Computed values

Li6Zn2In4Ga8Se12S5 [P-3m1] was studied in r²SCAN, where its computed Kane energy of the transition across the least direct gap equals 1.65 eV. lithium niobite (LiNbO<sub>2</sub>) (gap: G0W0, wavelength: 1550, thickness: 500) was studied in r²SCAN, where its computed Kane energy of the transition across the least direct gap equals 2.99 eV. Within r²SCAN, Ba<sub>3</sub>InAsP<sub>2</sub> [Cmce] (gap: HSE06, wavelength: 589, thickness: 50) is found to have a computed Kane energy of the transition across the least direct gap of 0.00 eV. Na<sub>2</sub>MgSnS<sub>4</sub> [P2/m] was studied in r2SCAN+rVV10, where its computed Kane energy of the transition across the least direct gap equals 0.54 eV. CsGaSb4 [Pnma] (gap: G0W0, wavelength: 589, thickness: 30) was studied in r2SCAN+rVV10, where its computed Kane energy of the transition across the least direct gap equals 0.04 eV. Within r²SCAN, Li8TaNb7O24 [R3] is found to have a computed Kane energy of the transition across the least direct gap of 0.31 eV. Within r2SCAN+U, Ti2O3 [Ibca] is found to have a computed Kane energy of the transition across the least direct gap of 0.00 eV, a computed height of the onset of absorption above the band gap of 0.37 eV, a birefringence at 589 nm of 0.191 and a refractive index at 589 nm of 2.15. dysprosium disulfide [P2<sub>1</sub>/c] was studied in r2SCAN+rVV10 (remark: 4f levels left out), where its computed Kane energy of the transition across the least direct gap equals 0.00 eV. CuHgTeI [Pmma] was studied in r²SCAN, where its computed Kane energy of the transition across the least direct gap equals 0.00 eV.